At the DSH level, a neutral Si vacancy (site 1 of 2) in ScSi2TaO8 (I-4) (48-atom cell) shows a calculated widest band gap in the vicinity of the Fermi level of 4.650 eV, a calculated electronic gap between occupied and empty levels of 4.650 eV, a cell spin magnetic moment of 4 μ_B and a largest single-site spin moment (m_max) of 0.863 μ_B.

At the r2SCANh level, a substitutional iron impurity at the nickel site (Fe_Ni) in Co2 Ni1 Rb2 S4 (Fmmm) (substitution level 1/4) (remark: doubtful: the cells may be in different spin or electronic states, so their differences needn't come from the stated change) shows a calculated widest band gap in the vicinity of the Fermi level of 1.465 eV, a calculated electronic gap between occupied and empty levels of 1.465 eV and a largest single-site spin moment (m_max) of 2.134 μ_B.